Computed values

With DD-PBE0 on HSE06 geometries, we obtain for a defect pair of silicon-site vanadium and a native carbon interstitial in 4H-silicon carbide in P6_3mc (4H polytype, charge 0, spin 1/2, on the quasi-cubic site of Si, about Cs symmetry, nucleus: C with 1 C at 1.34 Å, 2 Si at 1.85 Å and 1 V at 2.04 Å, 2.04 Å from the atom with the most spin) an isotropic HFCC for ¹³C of -18.8 MHz, a ¹³C anisotropic hyperfine parameter b (A∥ = a + 2b) of 8.08 MHz and a ∫(ρ↑ − ρ↓) dV over the atom's Voronoi cell of 0.043 electrons.
Calculations on a defect pair of a substitutional germanium dopant and a substitutional nitrogen dopant in carbon in Fd-3m (charge 0, spin 1/2, about Cs symmetry, nucleus: C with 3 C at 1.49 Å, with the most spin) with DD-PBE0 on HSE06 geometries yield an isotropic HFCC for ¹³C of 168 MHz, a ¹³C anisotropic hyperfine parameter b (A∥ = a + 2b) of 66.9 MHz and a ∫(ρ↑ − ρ↓) dV over the atom's Voronoi cell of 0.558 electrons.
Calculations on a defect pair of oxygen-site carbon and oxygen-site fluorine in hafnium dioxide in Pca2_1 (charge 0, spin 1/2, on the O site with 3 Hf at a mean 2.10 Å and the O site with 4 Hf at a mean 2.18 Å, about C1 symmetry, nucleus: C with 4 Hf at 2.14 to 2.23 Å, part of the defect and with the most spin) with DD-PBE0 on HSE06 geometries (remark: this charge is never the stable one; the electron may be partly the host's own) yield an isotropic HFCC for ¹³C of 30.0 MHz, a ¹³C anisotropic hyperfine parameter b (A∥ = a + 2b) of 58.7 MHz and a ∫(ρ↑ − ρ↓) dV over the atom's Voronoi cell of 0.675 electrons.